Calculated properties

crystal  space group  case  functional  remark  result  measured
3R-MoTe2  R3m  at 600 K  r²SCAN+rVV10  -  3rd-order/2nd-order force ratio in percent for thermal displacements with classical statistics 19; 4ph percentage of the scattering rate of heat-carrying modes 6; percentage contribution of tunneling to thermal conductivity 0.00  -
F12 Th1 Zr2  C2/m  -  DFT-r2SCAN  -  frequency of the highest polar LO mode 629 cm^-1  -
CsAlF₄·2H₂O  C2/c  -  DFT-r2SCAN  -  F_vib(50 K) 145 meV/atom; F_vib(100 K) 143 meV/atom; F_vib(200 K) 133 meV/atom; F_vib(298 K) 118 meV/atom; F_vib(600 K) 41 meV/atom; F_vib(1000 K) -107 meV/atom  -
SrBr2·H2O  Pnma  -  DFT-r2SCAN  -  one-dimensional r.m.s. amplitude of vibration of strontium atoms at 298 K 0.142 Å; one-dimensional r.m.s. amplitude of vibration of oxygen atoms at 298 K 0.143 Å; one-dimensional r.m.s. amplitude of vibration of hydrogen atoms at 298 K 0.269 Å; one-dimensional r.m.s. amplitude of vibration of bromine atoms at 298 K 0.136 Å  -
Pb3 Sr2  P4/mbm  -  PBEsol+SOC  -  intrinsic resistivity at 300 K 86.0 μΩ-cm  -
Ca1 F7 P1  P-1  -  DFT-r2SCAN  -  E_hull 0.0 meV/atom; E_coh per atom 4.59 eV/atom; mass density 3.19 g/cc  -
Ge1 O6 Se1 Sr1  P312  at 300 K  DFT-r2SCAN  -  phonon frequency below which 50% of the heat is carried for a grain size of 100 nm 100 cm^-1; phonon frequency below which 90% of the heat is carried for a grain size of 100 nm 301 cm^-1  -
MgTe2O5  Pbcn  -  DFT-r2SCAN  -  static dielectric constant 14.6  static permittivity 10.5 (ceramic, at 5.3 GHz)
K1 P1 Se5 Ti1  C2/m  hole transport  r²SCAN+SOC  The undoped crystal's own electrons and holes change the coefficient by 10 μV/K or more up to 10¹⁹ per cm³ at 900 K, and the second set's often at heavier doping and lower temperature too. Those values hang on the gap, and on giving electrons and holes the same relaxation time. r2SCAN usually makes a gap too narrow. HSE06 gives these bands a gap of 1.63 eV  thermopower S with 1e+18 carriers/cm³ at 900 K 248 μV/K; thermopower S with 1e+19 carriers/cm³ at 900 K 538 μV/K; thermopower S with 1e+20 carriers/cm³ at 900 K 358 μV/K; thermopower S with 1e+21 carriers/cm³ at 900 K 167 μV/K  -
thallous thiocarbonate (Tl₂CS₃)  C2/c  -  r²SCAN+SOC  -  carrier concentration n = p in the undoped material at 900 K 2.3e+16 cm⁻³  -
Sc2MgIr4Ga  P4/mmm  -  PBEsol+SOC  -  λep 0.15; share of the total EPC constant due to the three lowest-frequency phonon branches 26 %; superconducting critical temperature Tc 0.00 K; anisotropic Tc 0.00 K; renormalized Sommerfeld coefficient γ0(1 + λep) 6.8 mJ/(K² mol of formula units); density of states at the Fermi level for both spins 0.31 per eV per atom  -
Nb1 Ni1 Te5  Cmcm  conduction electrons  HSE06+SOC  -  maximum S²σ/τ at 900 K 0.00074 ×10¹⁰ W/(m K² s)  -
Mo1 O4 P1  Cmcm  -  r²SCAN+U  -  F_vib(50 K) 93 meV/atom; F_vib(100 K) 92 meV/atom; F_vib(200 K) 85 meV/atom; F_vib(298 K) 73 meV/atom; F_vib(600 K) 4 meV/atom; F_vib(1000 K) -138 meV/atom  -
magnesium metavanadate (MgV₂O₆)  C2/c  -  DFT-r2SCAN  -  frequency of the highest polar LO mode 1052 cm^-1  -
Sb5Se8  F-43m  -  r²SCAN+rVV10  -  Sb–Se nearest-neighbor distance 2.59 Å  -
Ag3BiO4  P-43n  -  DFT-r2SCAN  has imaginary modes  wavenumber of the most imaginary phonon mode -117 cm^-1  -